Within AM05, Ag2SnSb (space group Fm-3m) is found to have a mean density of states in a window of roughly ±0.2 eV centred on EF of 0.329 states/eV per atom and an average Fermi velocity of 11.67 10⁵ m/s. BaPdSiGe2 (space group I4mm, no. 107) (+3% (100) biaxial strain, out-of-plane dimension fixed) was studied in r2SCAN+SOC, where its mean density of states in a window of roughly ±0.2 eV centred on EF equals 0.398 states/eV per atom, its energy difference ΔE with respect to the unstrained lattice equals 19.30 meV/atom and its average in-plane stress (tensile positive) equals 4.498 GPa. HfTiMnRu (space group P4mm, no. 99) was studied in r2SCAN+SOC, where its mean density of states in a window of roughly ±0.2 eV centred on EF equals 0.553 states/eV per atom, its largest on-site spin moment equals 1.524 μ_B and its maximum absolute local orbital moment equals 0.023 μ_B. Within PBEsol, TaVB4 (space group P6/mmm, no. 191) (cell parameters taken from ScVB4) is found to have a mean density of states in a window of roughly ±0.2 eV centred on EF of 0.476 states/eV per atom. Y4PSb3 (space group Cmmm, no. 65) (cell parameters taken from Sc4PSb3) was studied in HSE06, where its mean density of states in a window of roughly ±0.2 eV centred on EF equals 0.107 states/eV per atom. MgAgZn2 (space group P4/mmm, no. 123) was studied in r²SCAN, where its mean density of states in a window of roughly ±0.2 eV centred on EF equals 0.287 states/eV per atom, its average Fermi velocity equals 12.02 10⁵ m/s, its isotropically averaged Drude plasma energy equals 8.937 eV, its Drude ħω_p (ab-plane component) equals 9.169 eV, its c-axis Drude plasma frequency equals 8.455 eV and its (ρλ)_avg over directions equals 8.327 10⁻¹⁶ Ω m². MoTi3Si4 (space group Pmm2, no. 25) was studied in vdW-DF3-opt2, where its mean density of states in a window of roughly ±0.2 eV centred on EF equals 0.521 states/eV per atom. Within TM, Sc3Zn2Sn (space group P4/mmm, no. 123) is found to have a mean density of states in a window of roughly ±0.2 eV centred on EF of 0.661 states/eV per atom.